At the RPBE level, Mn3AlC (space group Pm-3m) shows a density of states within about 0.2 eV of the Fermi energy of 0.841 states/eV per atom, a spin polarization ratio near the Fermi energy of -40.05 % and a maximum atom-resolved spin moment of 1.437 μ_B. As measured, Mn3AlC (Pm-3m) has an ordered moment of 1.25 μB (perovskite type, for Mn).

At the PBEsol level, Hf4ZnSn (space group C2/m) ((001) plane strained biaxially by +3%) shows a lattice parameter a of 10.95 angstrom, a unit-cell edge length b of 3.755 angstrom, a lattice parameter c of 6.411 angstrom, a calculated density of 11.89 g/cm³, a mean NN distance of 2.959 angstrom and a smallest first-neighbour distance of tin of 3.000 angstrom.

At the LDA level, TiSiC2 (space group P3m1) ((0001) plane strained biaxially by -1%) shows an εzz (z normal to the (0001) plane) of 0.599 %.

At the PBEsol level, PdAg7 (space group Pmm2) shows a lattice parameter a of 2.851 angstrom, a unit-cell edge length b of 4.676 angstrom, a lattice parameter c of 9.832 angstrom, a calculated density of 10.92 g/cm³ and a mean NN distance of 2.820 angstrom.

At the PBEsol level, Pt4GeSi3 (space group Pm) (uniaxial strain ∥ [010]: -0.5%) shows a cell volume per atom of 15.2 Å³/atom.

According to PBE, cubic zirconium oxysulfide (uniaxial strain ∥ [111]: +0.75%) has a lattice parameter a of 5.754 angstrom, a calculated density of 4.855 g/cm³, a mean NN distance of 2.262 angstrom, a smallest first-neighbour distance of oxygen of 2.096 angstrom, a maximum first-shell O–neighbour separation r_max of 2.105 angstrom and a mean lateral strain ε_lat of -0.238 %. Experiment gives unstrained ZrOS (P213) a = 5.696 Å. Experiment gives unstrained ZrOS (cubic, P213) a density of 4.87 g/cm³.

According to PBE, Ti (titanium) (space group Fm-3m) has a density of states within about 0.2 eV of the Fermi energy of 1.717 states/eV per atom, an average vF of 3.383 10⁵ m/s, a Hill-averaged shear modulus GH of 37.75 GPa, a Young's modulus (Voigt–Reuss–Hill average) of 101.6 GPa, a C11 of 135.3 GPa and a C12 of 97.32 GPa. As measured, Ti (P63/mmc) has a shear modulus of 45 GPa (298 K, annealed). As measured, Ti (hcp) has a Young's modulus of 116 GPa (average).

At the SevenNet-l3i5 (machine-learned potential) level, Ba4Cu2P3Cl3 (space group C2/m) (remark: doubtful: it relaxed to a cell whose proportions differ from the given one's by over 8%) shows an E_form of -1.28 eV per atom.